Computed values

Crystal & Symmetry & System & Functional & Remark & Result \\
\hline
TaHfSe & P4/nmm, no. 129 & atomically thin sheet, 2 layers thick & r2SCAN+rVV10 & - & electron work function 4.05 eV \\
SnSeTe & Pnma, no. 62 & (0 1 0) face, 6.0-Å-thick slab & HSE06 & doubtful: this k-mesh is coarse for a metal & IP 5.29 eV \\